Calculated properties

compound, system, theory, remark, final-state relaxation contribution to the O 1s BE shift vs. the same atom with no defect [eV]
amorphous InGa3Zn2O8 with an amorphous Al2O3 overlayer, O atom (bonded to 2 Ga at 1.79 to 1.93 Å and 1 In at 2.15 Å; 4.6 Å from the defect's centre; 4.6 Å into the amorphous InGa3Zn2O8 from the interface) at an O vacancy (charge 0; 6.5 Å into the amorphous InGa3Zn2O8 from the interface) in a stack, PBEsol ΔSCF on HSE06 geometries, atoms' shifts narrowly missed their lab check; one small model of the interface, 0.13
amorphous InGaZnO4 with an amorphous SiO2 overlayer, O atom (bonded to 3 Si at 1.76 to 1.81 Å; 4.7 Å from the defect's centre; 5.7 Å into the amorphous SiO2 from the other interface) at an O vacancy (charge +2; 3.0 Å into the amorphous SiO2 from the interface) in a stack, PBEsol ΔSCF on HSE06 geometries, atoms' shifts narrowly missed their lab check; one small model of the interface; includes a wider rearrangement of the stack; atoms move off their sites, -0.33
amorphous In3GaZn2O8 with an amorphous Al2O3 overlayer, O atom (bonded to 2 Ga at 1.89 Å and 1 In at 2.15 Å; 4.5 Å from the defect's centre; 1.1 Å into the amorphous In3GaZn2O8 from the interface) at an O vacancy (charge +2; 1.1 Å into the amorphous In3GaZn2O8 from the interface) in a stack, PBEsol ΔSCF on HSE06 geometries, atoms' shifts narrowly missed their lab check; one small model of the interface; includes a wider rearrangement of the stack, 0.14